DFT results

Sn2Bi2S5 (space group Cm) by N12 => volume per atom 26.8 Å³ per atom
In3NPAs (space group P3m1) by PBEsol => volume per atom 22.7 Å³ per atom
LiCu3 (space group R-3m) by HISS => volume per atom 12.2 Å³ per atom
V4InSnC2 (space group P-6m2) by PBEsol => volume per atom 13.0 Å³ per atom
Ge3S4Se2 (space group P3m1) by r²SCAN+rVV10 => volume per atom 20.9 Å³ per atom
Zn2HgAsI3 (space group Pm), (010)-plane biaxial strain: +2.4% by PET-OMAD-S (machine-learned potential) => volume per atom 34.7 Å³ per atom
Pt5Au (space group Cmmm) by HISS+SOC => volume per atom 15.4 Å³ per atom
FeIr2Rh (space group I-4m2), at 4 GPa by PBEsol => volume per atom 13.1 Å³ per atom